Calculated properties

[r2SCAN] CuMg(SO4)F (P-1, triclinic): shear modulus = 32 GPa, Young's modulus = 82 GPa
[r2SCAN+rVV10] B7O2N5F2 (P21/m): shear modulus = 29 GPa, Young's modulus = 74 GPa
[r2SCAN+rVV10] CsLi2AlAs2 (Ibam, orthorhombic): shear modulus = 23 GPa, Young's modulus = 55 GPa
[r2SCAN] Mg9Sb2PN3 (P4/mmm): shear modulus = 72 GPa, Young's modulus = 171 GPa
[LDA] La5Sc (Cmcm, orthorhombic): shear modulus = 22 GPa, Young's modulus = 53 GPa
[r2SCAN] Sr4Sb6O19 (I23): shear modulus = 50 GPa, Young's modulus = 127 GPa
[r2SCAN] BiPtTe (P3m1, trigonal): shear modulus = 15 GPa, Young's modulus = 41 GPa
[r2SCAN+rVV10] ordered Sn0.2Ge0.4Si0.4 (C2, monoclinic): shear modulus = 52 GPa, Young's modulus = 127 GPa
[r2SCAN] NaY11C6 (P3m1, trigonal): shear modulus = 25 GPa, Young's modulus = 66 GPa
[r2SCAN+rVV10] Cu3TaTe2Se2 (F-43m): shear modulus = 26 GPa, Young's modulus = 64 GPa
[r2SCAN] Ba5Sr2O5(O2)2 (I4/mmm, tetragonal): shear modulus = 40 GPa, Young's modulus = 103 GPa
[r2SCAN] TiNi6Pt4ZnAl8 (P4mm, tetragonal): shear modulus = 69 GPa, Young's modulus = 183 GPa
[r2SCAN] YMoN2 (Pnma, orthorhombic): shear modulus = 148 GPa, Young's modulus = 364 GPa
[r2SCAN] K7LaIrTa7O24 (F222, orthorhombic): shear modulus = 120 GPa, Young's modulus = 299 GPa
[r2SCAN] Ni7CuGe4 (Pm): shear modulus = 44 GPa, Young's modulus = 123 GPa
[r2SCAN+rVV10] NH4TlGe2Cl6 (Pc, monoclinic): shear modulus = 4 GPa, Young's modulus = 11 GPa
[r2SCAN+rVV10] La21As16Te8 (P-3m1, trigonal): shear modulus = 27 GPa, Young's modulus = 68 GPa
[r2SCAN] Na4MoO5 (P-1): shear modulus = 38 GPa, Young's modulus = 92 GPa
[PBEsol] Hf8CdAl2PbN5 (P3m1, trigonal): shear modulus = 82 GPa, Young's modulus = 207 GPa
[r2SCAN+rVV10] NaCaHO (Cm): shear modulus = 44 GPa, Young's modulus = 104 GPa
[r2SCAN] Be2Ga2Al4O11 (C2/c, monoclinic): shear modulus = 123 GPa, Young's modulus = 306 GPa
[r2SCAN+rVV10] In5RhTe3O18 (C2, monoclinic): shear modulus = 72 GPa, Young's modulus = 191 GPa
[r2SCAN] CuZr8N8S5 (P2/m, monoclinic): shear modulus = 62 GPa, Young's modulus = 163 GPa
[r2SCAN+rVV10] Cd(OH)Cl (P-3m1, trigonal): shear modulus = 16 GPa, Young's modulus = 41 GPa